Computed values

Calculations on Ba1 Cr1 N4 Pu1 (P-1, no. 2) with DFT-r2SCAN yield a volume of 16.2 Å³/atom.